Computed values

When the band of the twist of CH2 bonded to N and Ru (mixed with the rock of CH2 bonded to N and Ru; rock of CH3 bonded to N; one mode per cell) at the reacting site after the step NMe2* → MeN=CH2* + H* (earlier: NMe2 is adsorbed alone) on pristine Ru(0001) (lateral cell size 1.0 nm²) is calculated with r²SCAN+rVV10 (remark: the product may have lower forms), the relative weight of the specified vibration in the band is 50 %.